Calculated properties

MgCd2Se3 (Imm2) by r2SCAN+rVV10 => band-gap shift per unit pressure 54.7 meV/GPa, calculated volumetric deformation potential of the energy gap -2.88 eV, calculated direct band gap deformation potential ∂Eg,dir/∂ln V -2.88 eV, bulk modulus 52.7 GPa
CoNiCa2O6 (I4/m, #87) by r2SCAN+U => net magnetization 0.3 Bohr magnetons per atom